At the r²SCAN level, a S-on-As substitution (SAs) in hexagonal ordered AlP₀.₅As₀.₅ (space group No. 187) (1 in 9) (remark: doubtful) shows a density of states within about 0.4 eV of the Fermi level of 0.087 states/eV per atom.

At the HSE06+D3(BJ) level, Hg substituting for Ag in AgS2 (space group Fmmm) (1 in 10) shows a density of states within about 0.4 eV of the Fermi level of 0.139 states/eV per atom.